At the harmonic transition-state theory on optB88-vdW//rev-vdW-DF2 level, the reaction SiH3N(C(CH3)(NCH3))(CH3)* → Me-amd* + SiH3* on Si-terminated NiSi2(111) (Me-amd: N,N'-dimethylacetamidinate) (remark: the same calculation in rev-vdW-DF2 missed its lab check on barriers; it probably has a faster way to split) shows a base-10 logarithm of the forward reaction rate constant in s⁻¹ at 200 °C of 8.1, a base-10 logarithm of the forward reaction rate constant in s⁻¹ at 300 °C of 8.8, a base-10 logarithm of the forward reaction rate constant in s⁻¹ at 400 °C of 9.3, a log10 of the reverse reaction rate per site in s⁻¹ at unit coverages and 300 °C of 1.5 and a common logarithm of the reaction probability per molecule striking the surface from the gas at 300 °C of -0.6.
According to harmonic transition-state theory on rev-vdW-DF2, the reaction Mo(N(CH3)2)4* → Mo(CH3NCH2)(N(CH3)2)3* + H* on Mo(321) (remark: this method missed its lab check on barriers; the barrier may be far too high, as the path may not begin at the reactant's lowest pose) has a base-10 logarithm of the forward reaction rate constant in s⁻¹ at 200 °C of 9.2, a base-10 logarithm of the forward reaction rate constant in s⁻¹ at 300 °C of 9.9, a base-10 logarithm of the forward reaction rate constant in s⁻¹ at 400 °C of 10.4, a log10 of the reverse reaction rate per site in s⁻¹ at unit coverages and 300 °C of 1.7 and a common logarithm of the reaction probability per molecule striking the surface from the gas at 300 °C of 0.0.
At the harmonic transition-state theory on r²SCAN+rVV10//rev-vdW-DF2 level, the dissociation of adsorbed CH3F into adsorbed CH3 and adsorbed F on the Ru/Si-terminated (110) surface of CsCl-type RuSi (remark: the same calculation in rev-vdW-DF2 missed its lab check on barriers) shows a base-10 logarithm of the forward reaction rate constant in s⁻¹ at 200 °C of 1.0, a base-10 logarithm of the forward reaction rate constant in s⁻¹ at 300 °C of 3.1, a base-10 logarithm of the forward reaction rate constant in s⁻¹ at 400 °C of 4.6, a log10 of the reverse reaction rate per site in s⁻¹ at unit coverages and 300 °C of -5.8 and a common logarithm of the reaction probability per molecule striking the surface from the gas at 300 °C of -8.7.
At the harmonic transition-state theory on r²SCAN+rVV10//rev-vdW-DF2 level, the step from cyclo[C(C(C)(CH3))CHCC(CH2)CHCH]* and O* (initial state) to cyclo[C(C(C)(CH3))CCC(CH2)CHCH]* and OH* (final state) on the Ru(0001) facet (remark: the same calculation in rev-vdW-DF2 missed its lab check on barriers; the barrier may be too low, as DFT didn't follow the whole path) shows a log₁₀(k1/s⁻¹), forward step, per site with θ = 1 for each adsorbed reactant, T = 200 °C of -6.1, a log₁₀(k1/s⁻¹), forward step, per site with θ = 1 for each adsorbed reactant, T = 300 °C of -2.7, a log₁₀(k1/s⁻¹), forward step, per site with θ = 1 for each adsorbed reactant, T = 400 °C of -0.2 and a log10 of the reverse reaction rate per site in s⁻¹ at unit coverages and 300 °C of 6.4.